Formula & Space group & Method & Result \\
\hline
orthorhombic Ni5 Si2 Sr1 & Immm, no. 71 & r2SCAN meta-GGA & Fermi-level DOS projected onto Sr 4d orbitals (per eV per Sr atom) 0.47; Fermi-level DOS projected onto Ni 3d orbitals (per eV per Ni atom) 0.50; Fermi-level DOS projected onto Si 3p orbitals (per eV per Si atom) 0.42 \\
VCo5 & Cmmm & r2SCAN meta-GGA & volume magnetization μ_0M 1.13 T; spin polarization P at the Fermi energy -65 % \\
monoclinic Ge4 In1 La4 Rh1 & C2/m, no. 12 & r2SCAN meta-GGA & density of electronic states at ε_F 0.53 per eV per atom \\
triclinic samarium orthoborate & P1̄, no. 2 & r2SCAN meta-GGA & formation energy per atom -3.3 eV atom⁻¹ \\